compound; system; method; remark; initial-state O 1s binding-energy shift (relative to its element's mean in the defect-free film) [eV]; initial-state O 1s binding-energy shift (relative to the same atom without the defect) [eV]
a-InGaZnO4 (cooling rate 270 K/ps); "O atom (bonded to 2 In and 1 Ga; to 3 In and 1 Ga without the defect; 3.62 Å from the defect) at an O vacancy (charge +2; the missing O was bonded to 1 In, 1 Ga and 1 Zn; nearest metals Zn at 2.1 Å, In at 2.5 Å, Ga at 3.0 Å, Ga at 3.1 Å and Ga at 3.5 Å)"; r2SCAN; "not checked against measurements; a learned potential made the glass; without the cell's charged background, about 0.2 eV higher per unit of positive charge; with the core hole its sign may differ"; -0.04; 0.05